Computed values

Within PBEsol, KCN (space group Pmmn, no. 59) (remark: without LO-TO splitting) is found to have a highest zone-center phonon of 2119 cm-1. InBPAs (space group Pmm2, no. 25) was studied in HSE06 (remark: without LO-TO splitting), where its highest zone-center phonon equals 796 cm-1.